Computed values

Calculations on the (11-20) surface of TaSiC2 in R3m (8.0 Å film) with rev-vdW-DF2 (remark: doubtful: it includes the strain energy of another functional's geometry) yield a surface energy of 2.13 J/m².
Calculations on the tetragonal Ta2RuCo(110) surface in P4/mmm, #123 (film 6.4 angstroms in thickness) with r2SCAN meta-GGA (remark: not the ground state; doubtful: it includes the strain energy of another functional's geometry) yield a surface energy of 2.55 J/m².
Calculations on the O3-potassium chromium disulfide(11-20) surface (film 7.2 angstroms in thickness) with r2SCAN meta-GGA yield a surface energy of 0.64 J/m².
With DFT (PBE), we obtain for the rock-salt titanium(III) nitride(001) surface (film 6.4 angstroms in thickness) a surface energy of 1.23 J/m².
Calculations on the rhombohedral ordered Mg0.5Zn0.5O(11-20) surface in R-3m, #166 (film 6.1 angstroms in thickness) with rigid-ion Morse (force field) yield a surface energy of 1.96 J/m².
With MACE-MPA-0 (machine-learned potential), we obtain for the orthorhombic ZrTi2N3(010) surface in Immm, #71 (film 8.8 angstroms in thickness) a surface energy of 1.27 J/m².
With DFT (PBE), we obtain for the monoclinic Ru2Rh(001) surface in C2/c, #15 (film 8.5 angstroms in thickness) (remark: doubtful: it includes the strain energy of another functional's geometry) a surface energy of 2.42 J/m².
With EAM (force field), we obtain for the face-centered cubic elemental ruthenium(001) surface (film 7.5 angstroms in thickness) a surface energy of 2.86 J/m².
Calculations on the chalcopyrite MgSnAs2(110) surface (film 8.6 angstroms in thickness) with SevenNet-0 (machine-learned potential) yield a surface energy of 0.47 J/m².
With DFT (PBEsol), we obtain for the (010) surface of Cd2SnO4 in Pbam (5.0 Å film) a surface energy of 0.94 J/m².
Calculations on the ilmenite zinc tin trioxide(0001) surface (film 14.3 angstroms in thickness) with DFT (PBE) yield a surface energy of 0.34 J/m².
With SevenNet-l3i5 (machine-learned potential), we obtain for the tetragonal Cr2In(110) surface in I4/mmm, #139 (film 10.6 angstroms in thickness) a surface energy of 1.60 J/m².